DFT results

Calculations on Sn3GeSi8 (P3m1) with DFT (r2SCAN) yield a length of lattice vector a of 4.057 angstrom and a unit-cell edge length c of 19.97 angstrom.